DFT results

Compound, Symmetry, Case, Method, Remark, Result
PbHfO₂S, No. 123, -, SevenNet-0 (machine-learned potential), -, heat of formation -2.03 eV/atom
Li₂Mn₂Si₂O₇, No. 40, -, PBE+U, -, largest local spin magnetic moment μ_spin 4.640 Bohr magnetons
BiSbSe₃, No. 160, (0001)-plane biaxial strain: -0.5%, PET-OMAD-S+D3(BJ) (machine-learned potential), without LO-TO splitting, ω_max(Γ) 201 1/cm
SrCaZrRuO₆, No. 47, -, SevenNet-0 (machine-learned potential), -, heat of formation -2.43 eV/atom